{"compound": "amorphous mixed oxide of indium, gallium and zinc in the atomic proportions 3:2:1", "system": "In atom (neighbours O at 2.10, 2.13, 2.14 and 2.34 Å; H at 1.77 Å; nearest metal Zn at 2.93 Å; 1.77 Å from the defect) at an O vacancy holding one H (charge -1; as H on metal; the missing O was bonded to 2 In, 1 Ga and 1 Zn; nearest metals Ga at 1.6 Å, In at 2.1 Å, In at 2.2 Å, Zn at 2.9 Å and Zn at 3.0 Å)", "method": "DFT-r2SCAN", "remark": "such values missed their lab check, which had only other elements; a learned potential made the glass; it may ionize in a larger cell; metals trap two of the electrons, and in HSE06 such forms are almost never as stable as charge +1; the sign means little, as η is near 1", "nuclear quadrupole interaction constant C_Q(¹¹⁵In) [MHz]": 377, "asymmetry parameter of the nuclear quadrupole interaction": 0.99}
{"compound": "oxidation of the Al–Sb bond in the AlSb cluster model AlCl2(H2O)-SbH2 by H2O2 in aqueous solution", "system": "3 further explicit waters, etchant at 1 mol/L, multistep oxidation", "method": "ωB97M-V/C-PCM//B3LYP-D4", "remark": "this method missed its lab check; the metal has fewer neighbors than in many solids, so may react far more easily than its film; the metal may hold too few waters; ωB97M-V's barriers on metals are below measured ones", "Δ‡G at 25 °C (greatest increase from the reactants or any preceding local minimum) [kJ mol⁻¹]": 34.1, "log10 k (Eyring, per bond, k in s⁻¹, 25 °C, 1 M etchant)": 6.8}